First-principles data

InMe3 adsorbed on bare cubic TaN(100), distorted, coverage 0.65 per nm², intact by rev-vdW-DF2 (remark: the thin slab distorts; the surface is metastable, as it has a lower form; at best metastable, as a reacted form is lower in r2SCAN+rVV10) => minimum In-N distance between adsorbate In and surface N 2.30 Å
InMe3 adsorbed on bare GaN(10-10), coverage 1.01 per nm², intact by r²SCAN+rVV10 (remark: at best metastable, as a reacted form is lower in r2SCAN+rVV10) => minimum In-N distance between adsorbate In and surface N 2.32 Å, largest change in indium-carbon bond length on adsorption 0.075 Å, largest change in carbon-hydrogen bond length on adsorption 0.010 Å